DFT results

* Pt3Cu2 (R-3m): PET-OMat-S (machine-learned potential) C44 48.98 GPa, ν_VRH 0.338, longitudinal wave speed c_L in a polycrystal 4.240 km s⁻¹, transverse elastic wave velocity in the polycrystal 2.097 km s⁻¹, Θ_D (elastic) 288.9 K
* NbIrIn (P-62m): PET-OMat-S (machine-learned potential) C44 66.56 GPa, ν_VRH 0.333, longitudinal wave speed c_L in a polycrystal 4.647 km s⁻¹, transverse elastic wave velocity in the polycrystal 2.325 km s⁻¹, Θ_D (elastic) 298.6 K
* TiCo4Ge3 (I4/mmm): PET-OMat-S (machine-learned potential) C44 49.19 GPa, ν_VRH 0.386, longitudinal wave speed c_L in a polycrystal 5.008 km s⁻¹, transverse elastic wave velocity in the polycrystal 2.156 km s⁻¹, Θ_D (elastic) 313.0 K
* trigonal CsIrSe2 (P-3m1): SevenNet-l3i5 (machine-learned potential) C44 18.71 GPa, ν_VRH 0.315, longitudinal wave speed c_L in a polycrystal 3.391 km s⁻¹, transverse elastic wave velocity in the polycrystal 1.763 km s⁻¹, Θ_D (elastic) 195.6 K
* hexagonal HfZrTiN3 (P63mc): PET-OMat-S (machine-learned potential) C44 94.30 GPa, ν_VRH 0.267, longitudinal wave speed c_L in a polycrystal 6.778 km s⁻¹, transverse elastic wave velocity in the polycrystal 3.824 km s⁻¹, Θ_D (elastic) 566.3 K
* rhombohedral Cu3PdNi4 (R-3m): MACE-MPA-0 (machine-learned potential) C44 58.86 GPa, highest phonon frequency at q = 0 for the cell used in the calculation 278.4 cm-1, mixing enthalpy with respect to R-3m PdNi and R-3m CuNi -3.881 meV atom⁻¹, ν_VRH 0.309, longitudinal wave speed c_L in a polycrystal 5.294 km s⁻¹, transverse elastic wave velocity in the polycrystal 2.784 km s⁻¹
* rhombohedral In4AlP4Sb (R3m): PET-MAD-S 1.6 (machine-learned potential) C44 25.06 GPa, ν_VRH 0.303, theoretical Vickers hardness (H_v, empirical model) 4.219 GPa, longitudinal wave speed c_L in a polycrystal 4.623 km s⁻¹, transverse elastic wave velocity in the polycrystal 2.456 km s⁻¹, Θ_D (elastic) 274.9 K
* tetragonal YCuAu2 (P4/mmm): PET-OMAD-S (machine-learned potential) C44 25.53 GPa, ν_VRH 0.409, longitudinal wave speed c_L in a polycrystal 3.284 km s⁻¹, transverse elastic wave velocity in the polycrystal 1.289 km s⁻¹, Θ_D (elastic) 164.8 K
* tetragonal Pt4ZnGe2 (P4/mmm): PET-OMat-S (machine-learned potential) C44 30.23 GPa, ν_VRH 0.372, longitudinal wave speed c_L in a polycrystal 3.903 km s⁻¹, transverse elastic wave velocity in the polycrystal 1.764 km s⁻¹, Θ_D (elastic) 234.5 K
* cubic RhCu (Pm-3m): HSE06 C44 145.5 GPa, maximum atom-resolved spin moment 1.140 μB, ν_VRH 0.344
* Cd5Hg3Se4Te4 (R3m): MACE-MPA-0 (machine-learned potential) C44 10.94 GPa, ν_VRH 0.339, longitudinal wave speed c_L in a polycrystal 2.950 km s⁻¹, transverse elastic wave velocity in the polycrystal 1.455 km s⁻¹, Θ_D (elastic) 150.4 K
* rhombohedral TiTaZnC (R3m): PET-MAD-S 1.6 (machine-learned potential) C44 67.32 GPa, ν_VRH 0.284, longitudinal wave speed c_L in a polycrystal 5.138 km s⁻¹, transverse elastic wave velocity in the polycrystal 2.822 km s⁻¹, Θ_D (elastic) 391.4 K
* Ta2NbW5 (P-4m2): SevenNet-l3i5 (machine-learned potential) C44 63.43 GPa, ν_VRH 0.400, longitudinal wave speed c_L in a polycrystal 4.605 km s⁻¹, transverse elastic wave velocity in the polycrystal 1.882 km s⁻¹, Θ_D (elastic) 247.7 K
* tetragonal B2CTe (I-42d): MACE-MPA-0 (machine-learned potential) C44 140.1 GPa, ν_VRH 0.245, longitudinal wave speed c_L in a polycrystal 7.487 km s⁻¹, transverse elastic wave velocity in the polycrystal 4.353 km s⁻¹, Θ_D (elastic) 630.0 K
* Ca3Ru2Au (P4/mmm): MACE-MPA-0 (machine-learned potential) C44 24.32 GPa, ν_VRH 0.353
* rhombohedral K2YTlI6 (R3): PET-OMAD-S (machine-learned potential) C44 5.33 GPa, ν_VRH 0.359, longitudinal wave speed c_L in a polycrystal 1.967 km s⁻¹, transverse elastic wave velocity in the polycrystal 0.921 km s⁻¹, Θ_D (elastic) 86.78 K